Calculated properties

According to DFT-HSE06, W3Te2Se4 (space group P-6m2) has a high-frequency dielectric constant ε∞ of 11.9, a refractive index of 3.45, a double refraction of 1.464, a reflectivity below the band gap of 0.303 and an electronic contribution to the polarizability of 38.6 Å³ per formula unit.
At the r2SCAN + SOC level, electrons in the conduction band of Ag2CuPO4 (space group P1) (remark: The undoped crystal's own electrons and holes change the coefficient by 10 μV/K or more up to 10¹⁸ per cm³ at 600 K and up to 10¹⁹ at 900 K, and the second set's often at heavier doping and lower temperature too. Those values hang on the gap, and on giving electrons and holes the same relaxation time. r2SCAN usually makes a gap too narrow. HSE06 gives these bands a gap of 1.60 eV) shows a thermoelectric power at 600 K and a carrier density of 1e+18 cm⁻³ of -535 uV/K, a thermoelectric power at 600 K and a carrier density of 1e+19 cm⁻³ of -391 uV/K, a thermoelectric power at 600 K and a carrier density of 1e+20 cm⁻³ of -200 uV/K and a thermoelectric power at 600 K and a carrier density of 1e+21 cm⁻³ of -54 uV/K.
At the r2SCAN+U level, Y2MgVO6 (space group P21/c) shows an rms displacement of Y along the a axis at 298 K of 0.070 angstrom, a u_rms(Y) along b at 298 K of 0.062 angstrom, a r.m.s. amplitude of thermal vibration of Y along the c-axis at T = 298 K of 0.069 angstrom, an rms displacement of Mg along the a axis at 298 K of 0.066 angstrom, a u_rms(Mg) along b at 298 K of 0.066 angstrom and a r.m.s. amplitude of thermal vibration of Mg along the c-axis at T = 298 K of 0.063 angstrom.
At the HSE06 + SOC level, electrons in CaGa4O7 (space group C2/c) shows a thermoelectric power at 300 K and a carrier density of 1e+18 cm⁻³ of -368 uV/K, a thermoelectric power at 300 K and a carrier density of 1e+19 cm⁻³ of -181 uV/K and a thermoelectric power at 300 K and a carrier density of 1e+20 cm⁻³ of -53 uV/K.
According to r2SCAN+rVV10, PrTeCl (space group P4/nmm) (at 300 K) has a 50% thermal conductivity accumulation frequency at 100 nm grain size of 79 cm-1 and a 90% thermal conductivity accumulation frequency at 100 nm grain size of 193 cm-1.
At the HSE06 + SOC level, free holes in ilmenite AgSbO3 shows a maximum power factor divided by relaxation time at 300 K of 34 ×10¹⁰ W/(m K² s), a maximum power factor divided by relaxation time at 600 K of 46 ×10¹⁰ W/(m K² s) and a maximum power factor divided by relaxation time at 900 K of 46 ×10¹⁰ W/(m K² s).
At the r2SCAN+U level, manganese gallium molybdenum oxide (MnGaMoO6) (space group P42nm) (T/K = 300) shows a lattice thermal conductivity κL in the a direction of 16 W m-1 K-1, a κL,b of 16 W m-1 K-1 and a κph ∥ c of 18 W m-1 K-1.
At the DFT-r2SCAN level, BaHg2O2Cl2 (space group P4/mbm) shows an average vibrational frequency of the barium atoms of 87 cm-1, an average vibrational frequency of the mercury atoms of 87 cm-1, an average vibrational frequency of the oxygen atoms of 396 cm-1 and an average vibrational frequency of the chlorine atoms of 128 cm-1.
At the DFT-r2SCAN level, Cu2CdSiS4 (space group I-42m) (T/K = 600) shows a 50% thermal conductivity accumulation frequency of 32 cm-1 and a 90% thermal conductivity accumulation frequency of 63 cm-1.
At the DFT-r2SCAN level, Sr2Sb2O5 (space group Pnma) (at 600 K) shows a lattice thermal conductivity κL of an individual 100 nm crystallite along the a axis of 0.73 W m-1 K-1, an intragranular κ_lat along the b axis (grain size 100 nm) of 1.7 W m-1 K-1 and a single-grain lattice thermal conductivity κl (c axis, 100 nm grain) of 1.5 W m-1 K-1.
At the r2SCAN+rVV10 level, SrSb2O4 (space group C2/m) (at 300 K) shows a median free path of the heat carriers of 23 nm, a median group velocity vg of the heat carriers of 2.2 km s⁻¹ and a median lifetime of the phonons responsible for heat conduction of 9.4 ps.
At the HSE06 + SOC level, electrons in the conduction band of MgAsS3 (space group C2/m) shows a maximum power factor divided by relaxation time at 300 K of 15 ×10¹⁰ W/(m K² s), a maximum power factor divided by relaxation time at 600 K of 39 ×10¹⁰ W/(m K² s) and a maximum power factor divided by relaxation time at 900 K of 62 ×10¹⁰ W/(m K² s).
According to DFT-r2SCAN, platinum tin oxide (PtSnO4) (space group I41md) has a high-frequency dielectric constant ε∞ of 6.49, an ionic dielectric constant ε_ion of 5.34, a refractive index of 2.55, a double refraction of 0.121, a reflectivity below the band gap of 0.190 and an electronic contribution to the polarizability of 10.6 Å³ per formula unit.
At the DFT-r2SCAN level, ZnGeO3 (space group Amm2) shows a Kurtz–Perry effective second-harmonic generation coefficient dKP of 1.72 pm/V, a largest nonlinear optical coefficient d with fundamental and second harmonic polarised in the same direction of 2.37 pm/V and a Miller's rule coefficient Δ of 0.184 pm/V.
At the r2SCAN+rVV10 level, Mn3PSe8 (space group R-3m) shows an average phonon frequency of 177 cm-1, a Debye temperature from the mean phonon frequency of 340 K, a largest frequency gap in the phonon band structure of 15 cm-1, a zero-point vibrational energy of 32.9 meV per atom and an isochoric specific heat capacity (298 K) of 0.337 kJ/(kg K).
At the DFT-r2SCAN level, barium palladium germanide (BaPdGe3) (space group I4mm) shows a root-mean-square Fermi velocity of 0.78 ×10⁶ m/s, a logarithmic average phonon frequency ω_log of 13 meV, a λ-weighted rms phonon frequency √⟨ω²⟩ of 15 meV, an electron-phonon coupling constant λ times mean square phonon energy of 110 meV², a λ-weighted median phonon energy of 14 meV and a phonon cutoff energy of 26 meV.
According to DFT-r2SCAN, barium niobium nitride (Ba2NbN3) (space group C2/c) (T/K = 600) has a lattice thermal conductivity κL of an individual 100 nm crystallite along the a axis of 1.3 W m-1 K-1, an intragranular κ_lat along the b axis (grain size 100 nm) of 0.85 W m-1 K-1 and a single-grain lattice thermal conductivity κl (c axis, 100 nm grain) of 1.0 W m-1 K-1.
According to r2SCAN+rVV10 and r2SCAN, Bi2Ge2Te5 (space group R3m) has a largest longitudinal piezoelectric stress constant of 0.74 C/m², a maximum d33 over all directions of 22.1 pC/N, a largest shear piezoelectric strain coefficient of 28.1 pC/N, a hydrostatic charge coefficient dh (absolute value) of 12.7 pC/N, a maximum longitudinal piezoelectric voltage coefficient of 84.6 mV m/N and a largest electromechanical coupling k_t² of 5.2 %.
According to r2SCAN + SOC, CuIn2AsS2 (space group I-4m2) (remark: The undoped crystal's own electrons and holes change the coefficient by 10 μV/K or more up to 10¹⁹ per cm³ at 300 K, up to 10²⁰ at 600 K and up to 10²⁰ at 900 K, and the second set's often at heavier doping and lower temperature too. Those values, of which some even have their sign reversed, hang on the overlap, and on giving electrons and holes the same relaxation time. r2SCAN can close a real gap. HSE06 gives these bands a gap of 0.63 eV) has an intrinsic carrier conc. (T = 300 K) of 2.2e+18 per cm³, an intrinsic carrier conc. (T = 600 K) of 9.1e+18 per cm³ and an intrinsic carrier conc. (T = 900 K) of 2.3e+19 per cm³.
According to DFT-r2SCAN, bixbyite Nd2O3 (T/K = 300) has a lattice thermal conductivity κL of 9.6 W m-1 K-1, a phonon thermal conductivity of the isotopically pure crystal of 9.8 W m-1 K-1, a κ_lat (grain size 100 nm) of 4.6 W m-1 K-1, a thermal diffusivity due to phonons of 4.8 mm²/s, an isochoric volumetric heat capacity of 2.02 MJ/(m³ K) and a specific-heat-weighted anharmonic phonon linewidth in percent of frequency of 1.6.
According to DFT-r2SCAN, BaZnTe2O7 (space group Ama2) (T/K = 600) has a median speed of the phonons responsible for heat conduction along the easiest heat-flow direction of 2.1 km s⁻¹ and a median phonon lifetime (heat-carrying modes, κ_max direction) of 2.8 ps.
At the r2SCAN+U and HSE06 level, CeNbO4 (space group C2/c) shows a frequency of the strongest IR mode of 576 cm-1, an infrared intensity IIR of the strongest IR-active phonon of 1813 km/mol, a total infrared absorption intensity of 7270 km/mol and a wavenumber of the highest-lying longitudinal polar phonon of 843 cm-1.
At the r2SCAN+rVV10 level, BaGe2As2 (space group P42mc) (T/K = 300) shows a lattice thermal conductivity κL of 1.7 W m-1 K-1, a phonon thermal conductivity of the isotopically pure crystal of 1.7 W m-1 K-1, a κ_lat (grain size 100 nm) of 1.0 W m-1 K-1, a thermal diffusivity due to phonons of 1.1 mm²/s, an isochoric volumetric heat capacity of 1.49 MJ/(m³ K) and a specific-heat-weighted anharmonic phonon linewidth in percent of frequency of 1.4.
According to r2SCAN+rVV10 and r2SCAN, potassium sulfide (K2S2) (space group P-62m) has an elastic stiffness constant C11 of 38.0 GPa, an elastic stiffness constant C12 of 19.4 GPa, an elastic stiffness constant C13 of 14.6 GPa, an elastic stiffness constant C33 of 30.1 GPa and an elastic stiffness constant C44 of 13.6 GPa.